Formula & System & Method & Remark & Result \\
\hline
GaN & Mn–S defect pair (Mn_Ga–S_N), charge +1, Cs symmetry, local vibrational mode: the 3rd highest of 3, in a phonon gap & r²SCAN & - & share of the mode's kinetic energy (on the defect's S) 0.67; share of the mode's kinetic energy (on a Mn 2.31 Å from the defect's S) 0.11; share of the mode's kinetic energy (on a Ga 2.25 Å from the defect's S) 0.10; angle of the motion from the c axis (for the defect's S) 23 degrees \\
a Ge dangling bond (backed by two Si and one Ge) with added Cl near the interface of SiO2 on relaxed Si0.75Ge0.25(001) & 0.9 Å into the Si0.75Ge0.25 from interface 1 & r²SCAN & one site in one model; the site was built around H, so may be tight; a lower structure may be missing; not checked against measurements & binding energy (positive if bound) relative to a free Cl atom (charge 0 before and after) 3.44 eV; binding energy (positive if bound) relative to a free Cl atom (Fermi level at the VBM of Si0.75Ge0.25) 3.44 eV; binding energy (positive if bound) relative to a free Cl atom (Fermi level at mid-gap of Si0.75Ge0.25) 3.36 eV; binding energy (positive if bound) relative to a free Cl atom (Fermi level at the CBM of Si0.75Ge0.25) 3.03 eV \\
Ti at the coincidence-lattice interface between Ir(111) and Si-terminated 3C-SiC(111) & one impurity atom per 0.77 nm², near-coincidence match of 4:3 surface cells, in-plane rotation 30°, misfit accommodated by straining SiC 1.9% and 1.9% & RPBE & the same calculation in r2SCAN missed its lab check; an idealized interface, with no sites tried inside the SiC; the conductor would break within itself first & Rice-Wang change in the work of separation per solute atom (negative if embrittling) (solute on the Ir fracture surface) -0.28 eV \\
hydroxylated monoclinic HfO2(-111), with 2.3 terminal OH and 2.3 bridging OH per nm² & Hf atom (bonded to 12 C) of intact adsorbed HfCp2Me2, coverage 0.76 per nm² & r2SCAN ΔSCF on r2SCAN+rVV10 geometries & its lab check passed, but had no case like this; its calibration, in a metal, may not carry over; less sure for a transition metal in a compound & core-level Hf 4f7/2 binding energy (from the vacuum level of the adsorbate-free surface, calibrated to one measured line) 21.01 eV \\